First-principles data

With DFT (r2SCAN), we obtain for natisite-type Li$_{2}$TiGeO$_{5}$ a m$_{n}$* parallel to the (001) plane of 2.9 m_e and an effective electron mass in the c direction of 9.0 m_e. With r2SCAN+rVV10, we obtain for triclinic YPSe$_{3}$S [P$\bar{1}$] an electron effective mass m$_{e}$* (18° off the b-axis) of 0.50 m_e, an effective mass of conduction electrons along a direction inclined 24° to the reciprocal lattice vector a* of 0.72 m_e and an effective electron mass at 16° to the ab-plane normal of 5.8 m_e. With DFT (r2SCAN), we obtain for Cs3CuCd2F9 [C2/m] an electron effective mass m$_{e}$* along the b direction of 4.2 m_e and an electron effective mass along a direction 18° from [101] of 11 m_e. With DFT (r2SCAN), we obtain for orthorhombic Mg$_{2}$PaOsO$_{8}$ [Cmmm] an electron effective mass m$_{e}$* along the b direction of 1.8 m_e, an effective electron mass in the a direction of 4.1 m_e and an effective electron mass in the c direction of 47 m_e. With r2SCAN+rVV10, we obtain for trigonal Cs$_{3}$SrMg$_{2}$Cl$_{9}$ [P$\bar{3}$m1] a m$_{n}$* parallel to the (001) plane of 0.39 m_e and an effective electron mass in the c direction of 0.45 m_e. Calculations on orthorhombic KLaUS$_{4}$ [Imma] with r2SCAN+rVV10 yield an effective electron mass in the a direction of 4.4 m_e, an effective electron mass in the c direction of 4.7 m_e and an electron effective mass m$_{e}$* along the b direction of 9.0 m_e. Calculations on triclinic C$_{15}$H$_{12}$ClF$_{2}$N$_{3}$O$_{3}$ [P$\bar{1}$] with r2SCAN+rVV10 yield an electron effective mass m$_{e}$* (5° off the b-axis) of 3.5 m_e and an effective electron mass at 10° to the ab-plane normal of 25 m_e. Calculations on monoclinic KV$_{2}$(PO$_{4}$)$_{3}$ [Cc] with r2SCAN+U yield an effective electron mass in the c direction of 6.4 m_e, an electron effective mass m$_{e}$* along the b direction of 16 m_e and an electron effective mass m* parallel to the reciprocal axis a* of 23 m_e. With DFT (r2SCAN), we obtain for orthorhombic PbCuTe$_{2}$O$_{7}$ [Pbcm] an effective electron mass in the c direction of 0.98 m_e, an effective electron mass in the a direction of 1.2 m_e and an electron effective mass m$_{e}$* along the b direction of 18 m_e. Calculations on monoclinic C$_{7}$H$_{6}$CuN$_{5}$ [P2$_{1}$] with r2SCAN+rVV10 yield an electron effective mass m$_{e}$* along the b direction of 4.0 m_e and an electron effective mass m$_{e}$* at 6° from a of 25 m_e. With DFT (r2SCAN), we obtain for orthorhombic Sr$_{3}$FeN$_{3}$ [Cmcm] an electron effective mass m$_{e}$* along the b direction of 1.4 m_e and an effective electron mass in the a direction of 3.8 m_e. Calculations on monoclinic Mg$_{2}$CdSe$_{3}$ [Cc] with r2SCAN+rVV10 yield an effective mass of conduction electrons along a direction inclined 33° to the reciprocal lattice vector a* of 0.20 m_e, an electron effective mass m$_{e}$* along the b direction of 0.20 m_e and an electron effective mass at 33° from the c axis of 0.20 m_e. With DFT (r2SCAN), we obtain for SnSO4 [P21/c] an effective electron mass at 4° to the ab-plane normal of 0.74 m_e, an electron effective mass m$_{e}$* at 4° from a of 1.0 m_e and an electron effective mass m$_{e}$* along the b direction of 1.2 m_e. Calculations on triclinic OsBrCl$_{4}$ [P$\bar{1}$] with r2SCAN+rVV10 yield an electron effective mass along a direction 16° from [10$\bar{1}$] of 11 m_e, an effective electron mass at 18° to the b* axis of 25 m_e and an electron effective mass along a direction 22° from [1$\bar{1}$0] of 32 m_e. Calculations on triclinic Ba$_{10}$MgMn$_{6}$O$_{24}$F$_{2}$ [P1] with r2SCAN+U yield an electron effective mass m$_{e}$* at 4° from a of 9.6 m_e and an electron effective mass along a direction 6° from [011] of 16 m_e. With r2SCAN+U, we obtain for orthorhombic MnGaF$_{5}$ [Immm] an effective electron mass in the a direction of 0.50 m_e, an electron effective mass m$_{e}$* along the b direction of 0.52 m_e and an effective electron mass in the c direction of 0.52 m_e.